Formula; Symmetry; System; Method; Remark; Result
α-Al2O3; R-3c; C on O's site next to Mg on Al's site, charge 0, spin 1/2, about C1 symmetry, nucleus: Al with 5 O at 1.79 to 2.06 Å and 1 C at 2.00 Å, 2.0 Å from the atom with the most spin; PBEsol on HSE06 geometries; the isotropic part lacks core polarization; "a_iso(²⁷Al) 16.5 MHz; axial part b of the aluminum-27 hyperfine interaction (A∥ = A_iso + 2b) 5.12 MHz"
B at interstitial positions of the Σ5 (210)[001] symmetric tilt grain boundary in fcc Cu; -; GB area per B atom 0.14 nm², pulled perpendicular to the GB at 0 K with Poisson contraction suppressed, GBs spaced 12 Å apart in a 30-site bicrystal of minimum transverse size 3.6 Å, strain referred to the length L0 of the pure bicrystal; DFT (r2SCAN); -; "distance between the Cu–Cu neighbours stretched most by the load at 0% strain 2.44 angstrom; largest interstitial hole radius at 0% strain, measured to the nearest atom centre 1.8 angstrom"
amorphous InGaZnO4 with a low mass density of 4.75 g cm⁻³; -; O atom (neighbours Ga at 1.85 Å (which has 4 O), Zn at 1.94 Å (4 O), Zn at 2.00 Å (4 O)), quenched configuration 5, free of defects, after an energy-lowering rearrangement, broadening width 1 eV, measured ZnO peak used as the energy calibration standard; r2SCAN with a full core hole; "such values missed their lab check; a learned potential made the glass"; "O K-edge XANES onset energy at σ = 0.25 Mb 531.61 eV; spectral centroid Ec of the oxygen K-edge absorption in the range 528 to 548 eV 538.50 eV; energy of the 1st of 4 peaks in the oxygen K-edge X-ray absorption spectrum 533.3 eV; O K-edge absorption peak energy (2nd of 4 peaks) 536.2 eV; oxygen K-edge NEXAFS peak position (3rd peak out of 4) 541.7 eV; photon energy of the 4th of 4 absorption maxima at the oxygen K edge 545.7 eV"
bare Si(001) slab with the (2×1) reconstruction; -; band of the rock of SiH2 bonded to Cl and Ge (one mode per cell) at the reacting site after the step SiH3Cl(g) → SiH2Cl* + H* (at the two atoms of one dimer (bare Si and bare Ge)), lateral cell size 2.4 nm²; rev-vdW-DF2; the product may have lower forms; harmonic frequency 451 1/cm
amorphous GaZnO_x (Ga/Zn = 1/5); -; "O atom (neighbours Ga at 1.88 Å (which has 4 O), Zn at 1.94 Å (4 O), Zn at 2.05 Å (4 O), Zn at 2.27 Å (4 O); 2.79 Å from the defect) at an O vacancy (charge +2; the missing O was bonded to 4 Zn; nearest metals Zn at 2.1 Å, Zn at 2.6 Å, Zn at 2.7 Å, Zn at 2.8 Å and Zn at 3.4 Å)"; DFT (r2SCAN); "not checked against measurements; a learned potential made the glass; without the cell's charged background, about 0.2 eV higher per unit of positive charge; with the core hole its sign may differ"; "initial-state O 1s binding energy relative to the average for oxygen in the defect-free film 0.20 eV; initial-state oxygen 1s core-electron binding energy minus that of the same atom without the defect 0.57 eV"
short-circuited Mo(110)/Hf0.5Zr0.5O2(001)/Mo(110) capacitor with a polar Pca2_1 film; -; 8 cation layers thick, ordered cation sublattice, bcc Mo matched to the film's in-plane cell, single-domain model with abrupt interfaces, polarization taken relative to cubic fluorite, Ti-substituted first electrode plane at the top interface; LDA on r2SCAN+rVV10 geometries; "not checked against measurements; a band edge is near the Fermi level in r2SCAN+rVV10, so carriers may spill into the film; electrons in the film probably pin an interface's barrier"; difference in average electron barrier height of the two interfaces (polarization up minus down) -0.39 eV
amorphous Ga-Zn oxide (Ga:Zn = 2:1); -; O atom (neighbours Ga at 1.80 Å (which has 4 O), Ga at 1.81 Å (4 O), Zn at 2.01 Å (4 O)), defect-free, quenched sample 3, 1 eV broadening, energy scale calibrated to ZnO's measured peak; r2SCAN with half a core hole; "not checked against measurements; a learned potential made the glass"; "O K-edge absorption intensity at the top of peak 1 of 3 (as a cross section) 0.92 Mb; O K-edge XAS intensity at the top of peak 2 of 3 (as a cross section) 1.25 Mb; O K-edge XANES peak cross-section (peak 3 of 3) 0.54 Mb"
gaseous Mo(SiCl3)I3; -; -; PBE0-D3(BJ)//ωB97X-D3(BJ); the singlet is spin-contaminated, so the true gap may be twice this; singlet–triplet energy difference (singlet minus triplet) 32.9 kJ/mol
non-crystalline SiO2 with 1 mol of OH per 6 mol of Si (simulation cell Si36O75H6); -; reaction Si-O + HBr → Si-Br + H-O of one molecule with one Si-O bond, one site chosen for a low-lying TS, d(Si–O) = 1.64 Å, ∠Si–O–Si = 125°, 4 O on the attacked Si, 2 Si on the leaving O; PBE0-D3(BJ) on r2SCAN+rVV10 geometries; "the same calculation in r2SCAN+rVV10 missed its lab check on reaction energies; the glass is a bond-switching model"; E(product) − E(empty glass) − E(free molecule) 0.22 eV
a single Pt adatom at a B step (with a triangular microfacet) of Ru(0001); -; -; transition-state theory on PBEsol; "the same calculation in r2SCAN+rVV10 missed its lab check on barriers; the prefactor is assumed, and may be tenfold off"; "step-edge exchange rate per path for adatom descent at 25 °C 0.00092 s⁻¹; step-edge exchange rate per path for adatom descent at 100 °C 1.1 s⁻¹; step-edge exchange rate per path for adatom descent at 250 °C 3600 s⁻¹; step-edge exchange rate per path for adatom descent at 400 °C 320000 s⁻¹"
amorphous In-Ga-Zn-O (In:Ga:Zn = 2:3:1); -; "O atom (bonded to 2 In and 2 Ga; 2.83 Å from the defect) at an O vacancy holding one H (charge +1; as H on metal; the missing O was bonded to 1 In and 2 Ga; nearest metals Ga at 1.8 Å, In at 2.2 Å, Ga at 2.5 Å, Ga at 3.4 Å and Ga at 3.8 Å)"; DFT (r2SCAN); "not checked against measurements; a learned potential made the glass; without the cell's charged background, about 0.2 eV higher per unit of positive charge; with the core hole its sign may differ"; "initial-state O 1s binding energy relative to the average for oxygen in the defect-free film -0.12 eV; initial-state oxygen 1s core-electron binding energy minus that of the same atom without the defect 0.02 eV"
amorphous In-Ga-Zn-O (In:Ga:Zn = 1:3:6); -; O atom (bonded to 4 Zn at 1.95 to 2.11 Å), quenched, defect-free, sample ID 6; DFT (r2SCAN); "such values missed their lab check; a learned potential made the glass"; "¹⁷O quadrupolar coupling constant C_Q 3.48 MHz; electric field gradient asymmetry parameter 0.30"
amorphous In-Ga-Zn-O (In:Ga:Zn = 1:4:1); -; "Ga atom (bonded to 4 O; 3.40 Å from the defect) at an O vacancy holding one H (charge -1; as H on metal; the missing O was bonded to 2 Ga and 1 Zn; nearest metals Ga at 1.5 Å, Ga at 1.5 Å, Zn at 2.1 Å, Zn at 3.5 Å and Zn at 3.6 Å)"; LAK on r2SCAN geometries; "such values missed their lab check; a learned potential made the glass; metals trap two of the electrons, and in HSE06 such forms are almost never as stable as charge +1"; C_Q(⁷¹Ga) -28.1 MHz
breaking of the Si-N bond by H2PO4⁻(aq) in SiN_x modeled as the cluster Si(NH2)F2-NHSiH3; -; 3 additional explicit water molecules, 1 M etchant, associative mechanism; ωB97M-V/SMD//B3LYP-D4; "this method missed its lab check; the change with temperature is unreliable; probably overstates the barrier, as another protonated group would leave first; ωB97M-V's Si-N barriers are far below those from measured etch rates"; "ΔG‡(80 °C, largest rise from reactants or any earlier minimum) 41.0 kJ/mol; common logarithm of the transition-state theory (TST) rate per bond per second in 1 molar etchant at 80 °C 6.8; ΔG‡(160 °C, largest rise from reactants or any earlier minimum) 55.0 kJ/mol; common logarithm of the transition-state theory (TST) rate per bond per second in 1 molar etchant at 160 °C 6.3"
initially clean asymmetric-dimer Ge(100)-p(2×2) with O added to a coverage of 1.6 × 10¹⁴ atoms/cm²; -; recoil ejection of Ge from the surface, θ = 0° kick along the outward normal to Ge, 5.984 eV, anchored by 3 Ge-Ge and 2 Ge-O bonds, 0.82 Å below the highest atom, 1.28 nm² cell, 0 K, single trajectory; r2SCAN molecular dynamics; -; "potential energy change ΔV at 146.99 fs along the trajectory 4.81 eV; potential energy change ΔV at 197.99 fs along the trajectory 5.03 eV; potential energy change ΔV at 257.98 fs along the trajectory 5.01 eV"
cubic yttrium oxide; Ia-3, #206; substitutional Ge impurity at the Y site, Y sublattice position coordinated by 6 O atoms, mean separation 2.28 Å, total spin magnetization 0 μB (charge state +1), 1 μB (charge state 0); hybrid DFT (HSE06); "one charge is never the lowest (negative U); one vibration describes it poorly; such values missed their lab check"; "Huang-Rhys parameter for charge state +1, from the relaxed geometry of charge state 0 38; effective phonon energy ħΩ in charge state +1, along the +1/0 configuration coordinate 65 meV; effective phonon energy ħΩ in charge state 0, along the +1/0 configuration coordinate 26 meV"
S at the Ir(111)/TaN(0001) coincidence interface with N-terminated WC-type TaN; -; solute coverage 1 atom per 1.02 nm², 16:13 coincidence cell, 13.9° rotation, TaN strained 2.7% and 2.7%; DFT (r2SCAN); "this method missed its lab check; an idealized interface, with no sites tried inside the TaN; the fracture surfaces are metastable; the host has moments that may be an artifact"; "solute-induced change in the work of separation per solute atom in the Rice-Wang model, solute on the TaN side after fracture (negative = embrittling) -1.54 eV; solute-induced change in the work of separation per unit area, with the solute left on the TaN fracture surface -0.24 J/m²"
SiHCl3 on GaN(0001) where each top Ga atom carries either NH2 (three in four) or NH3 (one in four); -; non-dissociative adsorption, θ = 0.95 nm⁻²; HSE06-D3//r2SCAN+rVV10; "not checked against measurements; the slab has an unscreened polarization field"; energy of adsorption, negative when adsorption is favorable -0.45 eV
decomposition of chemisorbed or physisorbed C2H2 to surface-bound CHC and H on Co/Si-terminated CoSi2(110); -; -; r2SCAN+rVV10//rev-vdW-DF2; not checked against measurements; reaction energy for separately adsorbed reactants and products 0.97 eV
AlN(10-10), with one NH2 on each top Al and one H on each top N; -; "N atom (in C2H8AlN2; bonded to H, N and Al; accepting 2 H bonds from N, donating an H bond to N) of the adsorbed product of the step N-AlEt2* + N2H4 → N-AlEt(NHNH2)* + C2H6 (earlier: AlEt3 monomer binds at N-H and loses Et as C2H6), coverage 1.08 per nm²"; r2SCAN ΔSCF on r2SCAN+rVV10 geometries; "its lab check passed, but had no case like this; the product may have lower forms"; "BE(N 1s) relative to E_vac of the surface prior to adsorption (single-line experimental calibration) 402.24 eV; N 1s CLS relative to the substrate component 1.37 eV; initial-state component of the N 1s binding energy shift with respect to the substrate line 0.47 eV; relaxation contribution to the N 1s chemical shift with respect to the substrate peak 0.90 eV"
reaction in water in which H2O2 oxidizes the Si–H bond of SiH(SiH3)2–H (a molecular model of silicon); -; stepwise oxidative pathway, 1 M etchant, 6 added explicit waters; LC-ωPBE-D3(BJ)/SMD//B3LYP-D4; "this method missed its lab check; the change with temperature is unreliable"; common logarithm of the transition-state theory (TST) rate per bond per second in 1 molar etchant at 80 °C -13.5
the aqueous oxidation of the Si-Si bond of SiF3-SiH2F (a cluster model of silicon) by H2O2; -; 3 further explicit waters, etchant at 1 mol/L, multistep oxidation; ωB97M-V/SMD//B3LYP-D4; "this method missed its lab check; the change with temperature is unreliable"; "ΔG‡(80 °C, largest rise from reactants or any earlier minimum) 50.0 kJ/mol; common logarithm of the transition-state theory (TST) rate per bond per second in 1 molar etchant at 80 °C 5.5"
Co(acac)3 adsorbed on Co/Si-terminated CoSi(100) precovered with 10.2 H per nm²; -; 1.56 nm² cell, acac: acetylacetonate; r2SCAN+rVV10//rev-vdW-DF2; "the same calculation in rev-vdW-DF2 missed its lab check on clean surfaces; the slab's lower magnetic state isn't used; it binds differently on the clean surface"; adsorption energy relative to that on the clean surface (positive = destabilized) 1.77 eV
titanium disilicide; Cmcm, #63; unsupported nanowire of diameter 1.04 nm with its axis along [100], made, 21 atoms per unit cell, composition Ti7Si14; PBEsol on rescaled r2SCAN geometries; -; N(EF) 0.437 states/(eV atom)